We ran r²SCAN+D3(BJ)-ATM on As_Ga× (site 1 of 3) in Ga₃Al₄P₄As₃ (R3m, rhombohedral) (42-atom supercell, referenced to the pure elements) and found that its defect formation enthalpy ΔHf is 2.67 eV.